Within r2SCAN+rVV10, monoclinic C8H13NO3S (P21) is found to have a field gradient Vzz (N) of -12.1 ×10²¹ V/m², a field gradient's asymmetry (N) of 0.22, a quadrupole coupling size (N) of 5.96 MHz, a highest NQR line (N) of 4.80 MHz, a field gradient Vzz (S) of 5.88 ×10²¹ V/m² and a field gradient's asymmetry (S) of 0.61.

Within r2SCAN meta-GGA, monazite-type LaAsO4 (P21/c) is found to have a field gradient Vzz (La) of 11.9 ×10²¹ V/m², a field gradient's asymmetry (La) of 0.41, a quadrupole coupling size (La) of 59.1 MHz, a highest NQR line (La) of 12.4 MHz, a field gradient Vzz (As) of -3.53 ×10²¹ V/m² and a field gradient's asymmetry (As) of 0.45.

tetragonal Co1 Ni3 Ti8 (P4/mmm) was studied in r2SCAN meta-GGA, where its field gradient Vzz (Co) equals -1.39 ×10²¹ V/m², its field gradient's asymmetry (Co) equals 0.00, its quadrupole coupling size (Co) equals 14.1 MHz and its highest NQR line (Co) equals 3.03 MHz.

ZrZn5 (P6/mmm) was studied in r2SCAN meta-GGA, where its field gradient Vzz (Zr) equals 3.61 ×10²¹ V/m², its field gradient's asymmetry (Zr) equals 0.00, its quadrupole coupling size (Zr) equals 15.4 MHz and its highest NQR line (Zr) equals 4.61 MHz.

hexagonal As3 Ba3 Sr2 (P63/mcm) was studied in r2SCAN+rVV10, where its field gradient Vzz (Ba) equals -10.5 ×10²¹ V/m², its field gradient's asymmetry (Ba) equals 0.56, its quadrupole coupling size (Ba) equals 60.0 MHz, its highest NQR line (Ba) equals 31.6 MHz, its field gradient Vzz (Sr) equals 0.81 ×10²¹ V/m² and its field gradient's asymmetry (Sr) equals 0.00.

Within r2SCAN meta-GGA, monoclinic Ac3 N6 Pa1 Sr2 (C2/m) is found to have a field gradient Vzz (Sr) of 3.92 ×10²¹ V/m², a field gradient's asymmetry (Sr) of 0.02, a quadrupole coupling size (Sr) of 28.9 MHz, a highest NQR line (Sr) of 4.82 MHz, a field gradient Vzz (Pa) of -21.4 ×10²¹ V/m² and a field gradient's asymmetry (Pa) of 0.94.

monoclinic Cu1 Ge2 P3 (Cc) was studied in r2SCAN meta-GGA, where its field gradient Vzz (Cu) equals -1.80 ×10²¹ V/m², its field gradient's asymmetry (Cu) equals 0.94, its quadrupole coupling size (Cu) equals 9.55 MHz and its highest NQR line (Cu) equals 5.43 MHz.

Within r2SCAN+rVV10, PbO (I4/m) is found to have a field gradient Vzz (Pb) of -20.4 ×10²¹ V/m², a field gradient's asymmetry (Pb) of 0.60, a field gradient Vzz (O) of -7.34 ×10²¹ V/m², a field gradient's asymmetry (O) of 0.03, a quadrupole coupling size (O) of 4.54 MHz and a highest NQR line (O) of 1.36 MHz.

tetragonal Al1 C1 Cr1 Sc2 (P4/mmm) was studied in r2SCAN meta-GGA, where its field gradient Vzz (C) equals -1.17 ×10²¹ V/m² and its field gradient's asymmetry (C) equals 0.00.

Within r2SCAN meta-GGA, FeCo2Zn (P4/mmm) is found to have a field gradient Vzz (Zn) of -0.57 ×10²¹ V/m², a field gradient's asymmetry (Zn) of 0.00, a quadrupole coupling size (Zn) of 1.68 MHz and a highest NQR line (Zn) of 0.503 MHz.

Within r2SCAN+U, triclinic Cu2 Mn1 O8 P2 (P1) is found to have a field gradient Vzz (Mn) of -4.70 ×10²¹ V/m², a field gradient's asymmetry (Mn) of 0.67, a quadrupole coupling size (Mn) of 37.5 MHz and a highest NQR line (Mn) of 10.5 MHz.

CaPd2Zn9 (P6/mmm) was studied in r2SCAN meta-GGA, where its field gradient Vzz (Ca) equals 2.43 ×10²¹ V/m², its field gradient's asymmetry (Ca) equals 0.00, its quadrupole coupling size (Ca) equals 2.40 MHz, its highest NQR line (Ca) equals 0.514 MHz, its field gradient Vzz (Pd) equals 2.12 ×10²¹ V/m² and its field gradient's asymmetry (Pd) equals 0.00.

orthorhombic Al10 Hf1 Ru2 (Cmcm) was studied in r2SCAN meta-GGA, where its field gradient Vzz (Hf) equals 11.9 ×10²¹ V/m², its field gradient's asymmetry (Hf) equals 0.35, its quadrupole coupling size (Hf) equals 969 MHz, its highest NQR line (Hf) equals 205 MHz, its field gradient Vzz (Ru) equals 2.14 ×10²¹ V/m² and its field gradient's asymmetry (Ru) equals 0.49.

Within r2SCAN+rVV10, triclinic C16H14N2O4 (P-1) is found to have a field gradient Vzz (N) of -7.91 ×10²¹ V/m², a field gradient's asymmetry (N) of 0.25, a quadrupole coupling size (N) of 3.91 MHz and a highest NQR line (N) of 3.17 MHz.

orthorhombic Bi1 In1 Ti1 (Ima2) was studied in r2SCAN meta-GGA, where its field gradient Vzz (Ti) equals -3.44 ×10²¹ V/m², its field gradient's asymmetry (Ti) equals 0.27, its quadrupole coupling size (Ti) equals 20.5 MHz, its highest NQR line (Ti) equals 4.37 MHz, its field gradient Vzz (In) equals -29.0 ×10²¹ V/m² and its field gradient's asymmetry (In) equals 0.33.

monoclinic Ag5 Au5 Cu2 (C2/m) was studied in r2SCAN meta-GGA, where its field gradient Vzz (Cu) equals -0.41 ×10²¹ V/m², its field gradient's asymmetry (Cu) equals 0.26, its quadrupole coupling size (Cu) equals 2.21 MHz and its highest NQR line (Cu) equals 1.12 MHz.

Within r2SCAN meta-GGA, orthorhombic Ag1 In1 Ti1 (Cmcm) is found to have a field gradient Vzz (In) of 8.68 ×10²¹ V/m², a field gradient's asymmetry (In) of 0.93, a quadrupole coupling size (In) of 162 MHz and a highest NQR line (In) of 25.0 MHz.

Within r2SCAN meta-GGA, RbLiNbF6 (P-31c) is found to have a field gradient Vzz (Rb) of -4.20 ×10²¹ V/m², a field gradient's asymmetry (Rb) of 0.00, a quadrupole coupling size (Rb) of 13.6 MHz, a highest NQR line (Rb) of 6.79 MHz, a field gradient Vzz (Li) of -0.014 ×10²¹ V/m² and a field gradient's asymmetry (Li) of 0.00.

Fr2BiF6 (P-3m1) was studied in r2SCAN meta-GGA, where its field gradient Vzz (F) equals 11.4 ×10²¹ V/m² and its field gradient's asymmetry (F) equals 0.05.

Within r2SCAN meta-GGA, tetragonal Cs1 F4 Ga1 (P4/mmm) is found to have a field gradient Vzz (Cs) of 1.82 ×10²¹ V/m², a field gradient's asymmetry (Cs) of 0.00, a quadrupole coupling size (Cs) of 0.151 MHz, a highest NQR line (Cs) of 0.032 MHz, a field gradient Vzz (Ga) of -9.30 ×10²¹ V/m² and a field gradient's asymmetry (Ga) of 0.00.

Within r2SCAN+rVV10, monoclinic Al1 As1 Ba2 Sb1 (P21/m) is found to have a field gradient Vzz (Al) of -1.83 ×10²¹ V/m², a field gradient's asymmetry (Al) of 0.05, a quadrupole coupling size (Al) of 6.50 MHz, a highest NQR line (Al) of 1.95 MHz, a field gradient Vzz (Sb) of 14.0 ×10²¹ V/m² and a field gradient's asymmetry (Sb) of 0.50.

Within r2SCAN meta-GGA, MnFe2Co (I4/mmm) is found to have a field gradient Vzz (Co) of -2.32 ×10²¹ V/m², a field gradient's asymmetry (Co) of 0.00, a quadrupole coupling size (Co) of 23.6 MHz and a highest NQR line (Co) of 5.05 MHz.

Within r2SCAN+U, monoclinic Br8 Ga1 Np1 Sn2 (P2/m) is found to have a field gradient Vzz (Ga) of 1.41 ×10²¹ V/m², a field gradient's asymmetry (Ga) of 0.71, a quadrupole coupling size (Ga) of 5.82 MHz, a highest NQR line (Ga) of 3.15 MHz, a field gradient Vzz (Sn) of -3.80 ×10²¹ V/m² and a field gradient's asymmetry (Sn) of 0.24.

Within r2SCAN+rVV10, KNa2RhBr6 (R3) is found to have a field gradient Vzz (K) of 0.23 ×10²¹ V/m², a field gradient's asymmetry (K) of 0.00, a quadrupole coupling size (K) of 0.339 MHz, a highest NQR line (K) of 0.170 MHz, a field gradient Vzz (Rh) of 0.37 ×10²¹ V/m² and a field gradient's asymmetry (Rh) of 0.00.